Simulation summary

W3Mo5 in C2, -2.4% biaxial strain in the (001) plane
functional: r2SCAN
average volume per atom: 15.4 A^3/atom

Ge<sub>5</sub>SSe<sub>2</sub>Te<sub>2</sub> in Cm, monoclinic, (001)-plane biaxial strain: -1.5%
functional: PBEsol
average volume per atom: 22.6 A^3/atom